Relaxed structures from a DFT study of interstitial Ca at the 90° Shockley partial in Si (Fd-3m)

They can include metastable forms and reference structures, such as a clean host or a free molecule. Learned potentials proposed many of the starting structures, and made any amorphous part.

The defect in the dipole's cell (CaSi576), relaxed in r2SCAN:
577
Lattice="18.8602 -18.9094 0.0129 21.0645 18.9094 -0.0214 0 0 15.3992" pbc="T T T"
Si 19.657 -16.15 0.009
Si 21.843 -15.346 0.015
Si 15.076 -12.988 0.007
Si 21.743 -12.99 0.01
Si 17.297 -12.199 0.012
Si 23.928 -12.161 0.01
Si 10.555 -9.85 0.012
Si 17.258 -9.836 0.01
Si 23.895 -9.82 0.007
Si 19.481 -9.056 0.009
Si 19.504 -6.698 0.009
Si 26.114 -6.698 0
Si 8.266 -5.879 0.008
Si 15.067 -5.894 0.004
Si 21.727 -5.909 0.007
Si 28.329 -5.932 0.023
Si 21.824 -3.554 0.007
Si 28.363 -3.585 0.03
Si 15.166 -3.531 0.003
Si 3.688 -2.758 0.018
Si 17.434 -2.757 0.004
Si 24.05 -2.761 -0.003
Si 17.739 -0.411 0.011
Si 1.1 0.397 0.024
Si 20.271 2.743 0.005
Si 7.349 2.792 0
Si 13.756 2.893 0.016
Si 22.517 3.544 0.003
Si 15.967 3.602 0.007
Si 36.237 3.559 -0.005
Si 16.026 5.938 0.01
Si 22.63 5.901 0.002
Si 29.363 5.868 0.007
Si 18.237 6.707 0.003
Si 24.871 6.681 0.004
Si 31.612 6.662 -0.012
Si 24.903 9.047 0.001
Si 11.644 9.063 -0.009
Si 18.255 9.054 0.006
Si 13.85 9.825 0.027
Si 20.464 9.844 -0.002
Si 27.136 9.833 0.011
Si 20.43 12.199 -0.006
Si 27.112 12.208 -0.001
Si 16.017 12.941 -0.006
Si 22.638 12.992 -0.006
Si 22.545 15.35 -0.009
Si 18.103 16.129 -0.008
Si 3.363 -0.399 0.078
Si 7.638 0.429 0.07
Si 13.822 12.159 0.06
Si 30.581 -2.847 0.166
Si 13.358 0.611 0.262
Si 31.1 -0.589 0.669
Si 11.145 0.618 1.254
Si 33.361 -0.6 1.666
Si 11.724 -3.423 1.805
Si 10.589 2.869 1.759
Si 16.356 -16.146 1.918
Si 18.551 -15.341 1.936
Si 18.428 -12.986 1.933
Si 25.029 -12.958 1.921
Si 13.913 -12.233 1.93
Si 20.634 -12.2 1.934
Si 13.9 -9.844 1.926
Si 20.59 -9.847 1.931
Si 27.185 -9.818 1.906
Si 16.135 -9.053 1.936
Si 22.796 -9.051 1.933
Si 29.404 -9.094 1.927
Si 9.433 -9.035 1.939
Si 29.39 -6.773 1.934
Si 16.164 -6.681 1.939
Si 22.809 -6.706 1.931
Si 9.441 -6.632 1.928
Si 18.405 -5.907 1.936
Si 25.02 -5.93 1.924
Si 11.688 -5.82 1.867
Si 25.085 -3.586 1.924
Si 4.842 -3.534 1.948
Si 18.507 -3.546 1.939
Si 33.736 -2.898 1.938
Si 20.75 -2.754 1.929
Si 14.057 -2.702 1.908
Si 27.458 -0.488 1.878
Si 21.033 -0.405 1.91
Si 23.29 0.391 1.858
Si 37.739 0.405 1.897
Si 23.622 2.735 1.917
Si 30.262 2.708 1.936
Si 4.085 2.761 1.932
Si 16.981 2.752 1.937
Si 19.207 3.543 1.933
Si 25.907 3.498 1.911
Si 32.757 3.45 1.881
Si 6.236 3.609 1.904
Si 12.724 3.729 1.921
Si 32.735 5.85 1.916
Si 19.31 5.898 1.929
Si 25.995 5.87 1.919
Si 12.743 6.037 1.93
Si 14.959 6.737 1.935
Si 21.534 6.695 1.927
Si 8.347 6.769 1.861
Si 28.273 9.033 1.936
Si 14.958 9.066 1.947
Si 21.566 9.054 1.926
Si 17.158 9.845 1.93
Si 23.79 9.845 1.924
Si 17.12 12.188 1.928
Si 23.764 12.21 1.923
Si 19.316 12.978 1.921
Si 25.987 13.01 1.925
Si 19.223 15.327 1.908
Si 21.406 16.138 1.914
Si 21.105 18.498 1.92
Si 31.585 -6.011 2.023
Si 27.298 -2.834 1.954
Si 7.065 -2.704 1.955
Si 14.538 -0.376 2.008
Si 4.49 0.415 2
Si 16.754 0.399 1.961
Si 28.251 6.638 1.955
Si 31.558 -3.684 2.093
Si 6.802 -0.338 2.106
Si 29.605 0.332 2.216
Si 11.244 -0.341 3.461
Si 34.428 0.317 3.708
Ca 31.813 1.234 3.714
Si 9.478 3.685 3.694
Si 26.084 -9.072 3.839
Si 12.78 -9.022 3.844
Si 12.795 -6.626 3.822
Si 24.039 -2.77 3.847
Si 10.665 -2.646 3.752
Si 24.242 -0.42 3.822
Si 36.687 -0.448 3.802
Si 1.114 0.404 3.847
Si 26.442 0.373 3.787
Si 13.698 2.782 3.827
Si 34.119 2.779 3.8
Si 22.53 3.539 3.843
Si 36.32 3.575 3.831
Si 22.641 5.901 3.846
Si 9.456 6.01 3.763
Si 24.884 6.686 3.841
Si 31.611 6.655 3.849
Si 24.92 9.061 3.844
Si 20.421 12.189 3.848
Si 27.155 12.255 3.845
Si 22.627 12.982 3.846
Si 22.527 15.338 3.841
Si 18.127 16.11 3.843
Si 19.659 -16.148 3.868
Si 21.843 -15.342 3.869
Si 15.08 -12.977 3.854
Si 21.737 -12.992 3.861
Si 17.305 -12.2 3.859
Si 23.93 -12.195 3.857
Si 10.555 -9.856 3.86
Si 23.884 -9.853 3.855
Si 17.263 -9.84 3.857
Si 19.485 -9.06 3.857
Si 19.507 -6.704 3.856
Si 26.074 -6.746 3.85
Si 28.291 -6.047 3.857
Si 15.052 -5.868 3.862
Si 21.727 -5.912 3.855
Si 8.328 -5.8 3.862
Si 28.295 -3.741 3.868
Si 21.82 -3.561 3.851
Si 34.82 -3.611 3.881
Si 15.126 -3.495 3.869
Si 8.319 -3.386 3.853
Si 3.662 -2.767 3.864
Si 17.413 -2.745 3.866
Si 3.346 -0.406 3.87
Si 17.726 -0.399 3.922
Si 13.441 0.425 3.899
Si 19.99 0.393 3.872
Si 20.283 2.742 3.854
Si 26.97 2.688 3.87
Si 7.304 2.894 3.856
Si 15.916 3.552 3.857
Si 29.373 5.837 3.907
Si 16.004 5.904 3.858
Si 18.22 6.685 3.852
Si 11.649 6.774 3.851
Si 18.245 9.036 3.851
Si 11.639 9.094 3.859
Si 13.858 9.817 3.879
Si 20.454 9.834 3.851
Si 27.156 9.864 3.852
Si 13.838 12.142 3.912
Si 16.02 12.953 3.862
Si 30.432 -2.875 4.022
Si 29.292 3.436 3.979
Si 7.714 0.604 4.123
Si 29.772 -0.653 4.537
Si 9.918 0.609 5.123
Si 27.601 -0.618 5.543
Si 10.455 2.853 5.626
Si 11.715 -3.432 5.737
Si 33.418 -0.444 5.736
Si 37.735 0.4 5.738
Si 8.361 6.749 5.714
Si 16.329 -16.153 5.806
Si 18.533 -15.351 5.797
Si 18.419 -12.993 5.791
Si 25.027 -12.944 5.795
Si 13.941 -12.207 5.784
Si 20.628 -12.207 5.788
Si 20.583 -9.853 5.786
Si 13.91 -9.83 5.768
Si 27.191 -9.828 5.76
Si 16.145 -9.051 5.78
Si 22.79 -9.062 5.78
Si 29.398 -9.066 5.795
Si 9.434 -9.04 5.786
Si 16.171 -6.685 5.777
Si 22.799 -6.718 5.782
Si 29.386 -6.743 5.804
Si 9.44 -6.641 5.783
Si 31.592 -6 5.844
Si 18.412 -5.912 5.78
Si 25.009 -5.949 5.777
Si 11.684 -5.828 5.761
Si 4.826 -3.551 5.779
Si 18.517 -3.556 5.779
Si 25.053 -3.615 5.78
Si 27.262 -2.909 5.776
Si 20.76 -2.759 5.779
Si 33.698 -2.807 5.783
Si 7.035 -2.707 5.769
Si 14.019 -2.695 5.817
Si 21.05 -0.413 5.792
Si 4.327 0.408 5.822
Si 16.594 0.406 5.844
Si 23.277 0.399 5.775
Si 16.969 2.747 5.784
Si 23.602 2.744 5.777
Si 4.088 2.772 5.782
Si 19.203 3.537 5.775
Si 25.868 3.532 5.774
Si 32.873 3.507 5.785
Si 6.245 3.631 5.8
Si 12.67 3.583 5.753
Si 12.711 5.929 5.761
Si 19.308 5.896 5.775
Si 25.983 5.895 5.775
Si 32.781 5.888 5.764
Si 14.924 6.694 5.784
Si 21.535 6.686 5.772
Si 28.234 6.67 5.802
Si 14.94 9.035 5.8
Si 21.565 9.046 5.773
Si 28.268 9.054 5.781
Si 17.149 9.814 5.776
Si 23.789 9.834 5.77
Si 17.123 12.156 5.774
Si 23.759 12.198 5.768
Si 19.312 12.976 5.775
Si 25.979 12.995 5.768
Si 19.228 15.331 5.778
Si 21.413 16.14 5.77
Si 21.132 18.505 5.754
Si 31.561 -3.672 5.898
Si 6.536 -0.373 5.882
Si 14.274 -0.335 5.945
Si 30.604 2.691 5.943
Si 31.142 0.303 6.263
Si 9.823 -0.37 7.309
Si 10.415 -2.678 7.594
Si 24.421 -0.42 7.644
Si 26.733 0.339 7.562
Si 34.511 0.373 7.621
Si 9.474 3.677 7.586
Si 9.447 5.999 7.64
Si 19.656 -16.15 7.724
Si 21.842 -15.346 7.72
Si 15.073 -12.992 7.715
Si 21.743 -12.99 7.713
Si 17.294 -12.201 7.716
Si 23.927 -12.161 7.712
Si 10.554 -9.859 7.711
Si 17.257 -9.838 7.711
Si 23.895 -9.82 7.708
Si 19.481 -9.056 7.71
Si 12.785 -9.047 7.695
Si 26.102 -9.039 7.686
Si 12.814 -6.664 7.673
Si 19.506 -6.697 7.71
Si 26.112 -6.7 7.701
Si 8.265 -5.879 7.707
Si 15.066 -5.896 7.704
Si 21.73 -5.908 7.708
Si 28.326 -5.935 7.725
Si 21.828 -3.552 7.709
Si 28.357 -3.59 7.737
Si 34.804 -3.638 7.69
Si 8.193 -3.506 7.697
Si 15.166 -3.532 7.703
Si 3.687 -2.758 7.72
Si 17.434 -2.758 7.704
Si 24.057 -2.759 7.703
Si 17.74 -0.411 7.712
Si 36.723 -0.42 7.67
Si 1.1 0.397 7.739
Si 19.972 0.397 7.694
Si 20.271 2.744 7.704
Si 27.003 2.694 7.665
Si 34.021 2.706 7.719
Si 7.349 2.792 7.7
Si 13.756 2.893 7.715
Si 22.517 3.543 7.702
Si 15.966 3.602 7.705
Si 36.231 3.554 7.708
Si 16.025 5.939 7.708
Si 22.63 5.901 7.701
Si 29.367 5.85 7.719
Si 31.613 6.649 7.697
Si 11.653 6.74 7.682
Si 18.237 6.707 7.701
Si 24.872 6.68 7.702
Si 24.902 9.046 7.7
Si 11.644 9.062 7.691
Si 18.254 9.054 7.705
Si 13.849 9.825 7.724
Si 20.464 9.844 7.699
Si 27.136 9.832 7.708
Si 20.429 12.198 7.7
Si 27.111 12.207 7.698
Si 16.018 12.936 7.69
Si 22.637 12.992 7.695
Si 22.545 15.35 7.696
Si 18.103 16.126 7.692
Si 3.363 -0.399 7.784
Si 7.638 0.429 7.771
Si 29.297 3.457 7.779
Si 13.821 12.16 7.758
Si 30.578 -2.878 7.869
Si 13.357 0.611 7.96
Si 31.125 -0.656 8.437
Si 11.145 0.618 8.953
Si 33.347 -0.613 9.385
Si 11.723 -3.424 9.504
Si 10.589 2.869 9.458
Si 16.328 -16.148 9.643
Si 18.53 -15.345 9.643
Si 18.424 -12.989 9.637
Si 25.029 -12.959 9.622
Si 13.898 -12.249 9.637
Si 20.632 -12.199 9.635
Si 13.893 -9.857 9.627
Si 20.592 -9.844 9.632
Si 27.185 -9.819 9.607
Si 16.13 -9.061 9.637
Si 29.403 -9.096 9.627
Si 9.434 -9.038 9.638
Si 22.8 -9.045 9.634
Si 29.391 -6.776 9.635
Si 16.161 -6.687 9.64
Si 22.819 -6.696 9.632
Si 9.44 -6.634 9.626
Si 18.404 -5.909 9.636
Si 25.033 -5.912 9.627
Si 11.688 -5.822 9.567
Si 25.114 -3.562 9.629
Si 4.841 -3.534 9.648
Si 18.507 -3.547 9.639
Si 33.741 -2.906 9.635
Si 20.752 -2.754 9.631
Si 14.056 -2.702 9.607
Si 21.036 -0.404 9.613
Si 27.585 -0.433 9.594
Si 23.299 0.391 9.567
Si 37.709 0.4 9.62
Si 23.621 2.737 9.617
Si 4.086 2.76 9.634
Si 16.978 2.753 9.635
Si 32.728 3.396 9.627
Si 19.204 3.544 9.631
Si 25.908 3.497 9.618
Si 6.237 3.609 9.605
Si 12.724 3.729 9.62
Si 32.725 5.809 9.618
Si 19.309 5.899 9.628
Si 25.994 5.872 9.619
Si 12.743 6.037 9.63
Si 14.958 6.739 9.634
Si 21.533 6.695 9.626
Si 8.347 6.768 9.561
Si 28.271 9.036 9.634
Si 14.957 9.067 9.646
Si 21.565 9.054 9.626
Si 17.158 9.845 9.629
Si 23.789 9.845 9.623
Si 17.118 12.188 9.629
Si 23.763 12.21 9.623
Si 19.311 12.984 9.623
Si 25.986 13.01 9.623
Si 19.213 15.335 9.618
Si 21.399 16.14 9.616
Si 21.084 18.498 9.626
Si 31.586 -6.018 9.725
Si 27.33 -2.789 9.663
Si 7.065 -2.704 9.655
Si 14.536 -0.376 9.706
Si 4.491 0.414 9.703
Si 16.751 0.399 9.659
Si 30.383 2.647 9.734
Si 28.25 6.641 9.659
Si 31.565 -3.696 9.803
Si 6.803 -0.338 9.807
Si 29.774 0.35 10.043
Si 11.244 -0.34 11.16
Si 34.258 0.34 11.393
Si 9.48 3.684 11.393
Si 26.086 -9.069 11.539
Si 12.776 -9.026 11.543
Si 12.793 -6.629 11.522
Si 24.051 -2.763 11.549
Si 10.665 -2.646 11.451
Si 24.274 -0.412 11.524
Si 36.57 -0.421 11.492
Si 1.106 0.403 11.546
Si 26.486 0.374 11.482
Si 33.987 2.707 11.521
Si 13.698 2.782 11.526
Si 22.525 3.54 11.541
Si 36.211 3.535 11.533
Si 22.638 5.902 11.546
Si 9.456 6.009 11.463
Si 31.608 6.646 11.548
Si 24.882 6.687 11.541
Si 24.919 9.061 11.543
Si 27.154 9.868 11.549
Si 20.418 12.191 11.548
Si 27.153 12.258 11.543
Si 22.625 12.983 11.545
Si 22.523 15.339 11.541
Si 18.107 16.142 11.541
Si 19.654 -16.148 11.567
Si 21.84 -15.342 11.568
Si 15.065 -13.009 11.555
Si 21.737 -12.993 11.56
Si 17.288 -12.214 11.559
Si 23.929 -12.194 11.556
Si 10.552 -9.863 11.558
Si 23.886 -9.851 11.554
Si 17.258 -9.85 11.557
Si 19.482 -9.063 11.556
Si 19.509 -6.705 11.555
Si 26.08 -6.742 11.55
Si 28.296 -6.039 11.556
Si 15.05 -5.87 11.562
Si 21.73 -5.909 11.555
Si 8.328 -5.8 11.56
Si 28.313 -3.732 11.567
Si 21.828 -3.556 11.551
Si 34.815 -3.616 11.585
Si 15.124 -3.495 11.568
Si 8.319 -3.386 11.552
Si 3.659 -2.767 11.563
Si 17.412 -2.745 11.565
Si 3.34 -0.407 11.569
Si 17.722 -0.399 11.62
Si 13.44 0.425 11.598
Si 19.986 0.394 11.57
Si 20.279 2.744 11.552
Si 26.981 2.696 11.574
Si 7.307 2.894 11.555
Si 15.915 3.552 11.556
Si 29.362 5.833 11.608
Si 16.003 5.905 11.558
Si 18.219 6.687 11.552
Si 11.65 6.773 11.551
Si 18.243 9.037 11.551
Si 11.639 9.093 11.559
Si 13.858 9.815 11.58
Si 20.453 9.835 11.551
Si 13.838 12.138 11.615
Si 16.018 12.951 11.565
Si 30.448 -2.867 11.732
Si 29.311 3.435 11.67
Si 7.716 0.604 11.823
Si 29.885 -0.618 12.246
Si 9.919 0.609 12.823
Si 27.668 -0.613 13.227
Si 10.457 2.853 13.326
Si 11.715 -3.431 13.436
Si 33.407 -0.435 13.42
Si 37.702 0.395 13.408
Si 8.361 6.749 13.413
Si 21.109 18.506 13.445
Si 16.307 -16.155 13.479
Si 18.515 -15.356 13.488
Si 18.416 -12.998 13.486
Si 25.028 -12.944 13.494
Si 13.94 -12.202 13.477
Si 20.625 -12.208 13.486
Si 20.583 -9.854 13.484
Si 13.912 -9.828 13.467
Si 27.192 -9.828 13.459
Si 22.79 -9.061 13.478
Si 29.399 -9.065 13.494
Si 9.433 -9.038 13.484
Si 16.145 -9.049 13.479
Si 16.172 -6.684 13.476
Si 22.802 -6.716 13.481
Si 29.388 -6.743 13.503
Si 9.44 -6.64 13.482
Si 31.593 -5.998 13.548
Si 18.412 -5.911 13.479
Si 25.013 -5.944 13.475
Si 11.684 -5.827 13.46
Si 4.826 -3.551 13.478
Si 18.517 -3.554 13.477
Si 25.065 -3.61 13.479
Si 27.274 -2.896 13.469
Si 20.76 -2.757 13.477
Si 33.697 -2.796 13.487
Si 7.035 -2.708 13.468
Si 14.019 -2.694 13.517
Si 21.048 -0.411 13.487
Si 4.329 0.408 13.518
Si 16.593 0.407 13.544
Si 23.275 0.401 13.465
Si 16.968 2.747 13.484
Si 23.596 2.746 13.474
Si 4.09 2.772 13.478
Si 19.202 3.537 13.476
Si 25.86 3.532 13.468
Si 32.851 3.519 13.47
Si 6.246 3.631 13.497
Si 12.671 3.583 13.454
Si 12.711 5.929 13.462
Si 19.307 5.896 13.475
Si 25.979 5.896 13.476
Si 32.785 5.891 13.467
Si 14.925 6.694 13.484
Si 21.535 6.686 13.472
Si 28.227 6.685 13.494
Si 14.941 9.034 13.501
Si 21.565 9.046 13.472
Si 28.264 9.064 13.479
Si 17.149 9.815 13.478
Si 23.789 9.834 13.47
Si 17.121 12.158 13.476
Si 23.758 12.198 13.466
Si 19.308 12.984 13.472
Si 25.979 12.994 13.468
Si 19.217 15.341 13.467
Si 21.406 16.143 13.467
Si 31.567 -3.673 13.604
Si 6.537 -0.373 13.58
Si 14.273 -0.335 13.645
Si 30.63 2.682 13.565
Si 31.222 0.379 13.874
Si 9.823 -0.37 15.008
Si 26.717 0.332 15.223
Si 10.416 -2.678 15.294
Si 24.41 -0.423 15.332
Si 34.518 0.383 15.297
Si 9.474 3.677 15.286
Si 9.447 5.999 15.34
Si 12.787 -9.042 15.393
Si 26.103 -9.038 15.384
Si 12.816 -6.662 15.373
Si 34.802 -3.63 15.389
Si 8.193 -3.506 15.396
Si 36.726 -0.416 15.363
Si 19.971 0.397 15.391
Si 26.994 2.69 15.355
Si 34.028 2.718 15.386
Si 29.273 3.483 15.356
Si 11.653 6.74 15.382
